Computed values

[r2SCAN] Zn3Mg3Ca2Ge3 in P-62m, #189: bulk modulus = 58 GPa
[r2SCAN] FeCrNb in Amm2, #38: bulk modulus = 178 GPa
[r2SCAN] Cs2NaAu3C6N6 in P63/mmc, #194: bulk modulus = 16 GPa
[r2SCAN] Ta2Nb3Mo3 in Immm: bulk modulus = 214 GPa